Q: What does rev-vdW-DF2//r2SCAN+rVV10 give for aniline adsorbed on hydroxylated tetragonal SrTiO3(001), SrO-ended, with 3.3 OH that bridge two Sr and 3.3 lattice OH per nm² (coverage 0.83 per nm², intact) (remark: not checked against measurements; the real surface's reconstruction is left out; the surface is metastable, as it has a lower form; a bond of the surface opens)?
A: The energy of adsorption, negative when adsorption is favorable is -0.91 eV.

Task: estimate the r2SCAN on HSE06 geometries result for C on O's site next to Zr on Hf's site in HfO2 in Pca21 (charge -1, spin 1/2, on the O site with 4 Hf at a mean 2.18 Å, about C1 symmetry, nucleus: Hf with 6 O at 2.08 to 2.31 Å and 1 C at 2.22 Å, 2.22 Å from the atom with the most spin) (remark: this charge is never the stable one; the electron may be partly the host's own).
Answer: local spin population from Voronoi analysis 0.040 electrons

Task: estimate the GGA-PBEsol result for O migration by the interstitial mechanism in zinc-blende CdTe in F-43m (path: the lowest for long-range travel, charge 0) (remark: a rival form or path lies close; not checked against measurements).
Answer: migration volume (positive if pressure raises the barrier) -2.9 Å3, rate of change of the diffusion barrier with equibiaxial tensile strain in the (001) plane, lowest value over orientations -13 meV/%, strain derivative of the migration barrier for biaxial strain in the (001) plane (tensile positive), maximum over orientations 41 meV/%, minimum strain derivative of the migration barrier over orientations, uniaxial stress along [110] (tensile strain positive) -7 meV/% and upper limit over orientations of the slope of hopping barrier versus tensile strain, uniaxial loading along [110] 27 meV/%

Task: estimate the r2SCAN+rVV10 result for an O atom (in OH; bonded to H, and to 3 Cu of the surface) of the adsorbed product of the step H2O → OH* + H* (H2O dissociates at a bond to H) on clean (111) surface of copper (surface concentration Γ = 1.14 nm⁻²) (remark: the product may have lower forms).
Answer: bond length d(O-H) 0.96 Å, length of the O-Cu bond to the substrate 2.00 Å and Δz above the uppermost heavy atom of the adsorbate-free surface 1.3 Å